Computed values

Within DFT-LDA, NaKTeBr6 in No. 149 (-0.5% uniaxial strain along [11-20]) is found to have a volume of 32.4 Å3/atom.